First-principles data

Within r2SCAN, ScNi<sub>2</sub>Pt (space group P4/mmm) is found to have a volume of 14 Å³/atom.
AuPO<sub>4</sub> (gold(III) phosphate) (space group I-4) was studied in r2SCAN, where its volume equals 12 Å³/atom.
NaBrF<sub>4</sub> (sodium tetrafluorobromate) (space group I4/mcm) was studied in r2SCAN, where its volume equals 14 Å³/atom.
LaPt<sub>3</sub>Sn (space group I4mm) was studied in r2SCAN, where its volume equals 21 Å³/atom.
Within r2SCAN, TiMo<sub>3</sub>As<sub>4</sub> (space group Pm) is found to have a volume of 16 Å³/atom.
Y<sub>2</sub>GeTe (space group R-3m) was studied in r2SCAN+rVV10, where its volume equals 27 Å³/atom.
Co<sub>2</sub>Ni<sub>4</sub>Cu (space group R-3m) was studied in r2SCAN, where its volume equals 11 Å³/atom.
IrGaSn3 (space group C2/m) was studied in r2SCAN, where its volume equals 22 Å³/atom.
Within r2SCAN+U, K<sub>6</sub>MnF<sub>12</sub> (space group R-3) is found to have a volume of 18 Å³/atom.
Within r2SCAN+rVV10, SrFeZnP (space group P4/nmm) is found to have a volume of 20 Å³/atom.
Within r2SCAN, La<sub>3</sub>MnPd<sub>12</sub> (space group P4/mmm) is found to have a volume of 18 Å³/atom.
Within r2SCAN+rVV10, Ba<sub>2</sub>GaBi<sub>4</sub> (space group I4/mmm) is found to have a volume of 35 Å³/atom.
Within r2SCAN, PtCuZn (space group Imm2) is found to have a volume of 13 Å³/atom.
Within r2SCAN+rVV10, Cs2KSnBr6 (space group I4/m) is found to have a volume of 38 Å³/atom.
Within r2SCAN+rVV10, Rb<sub>2</sub>PaCl<sub>4</sub>F<sub>2</sub> (space group C2/m) is found to have a volume of 27 Å³/atom.
Within r2SCAN+rVV10, AuIn<sub>5</sub>Se<sub>8</sub> (space group C2) is found to have a volume of 28 Å³/atom.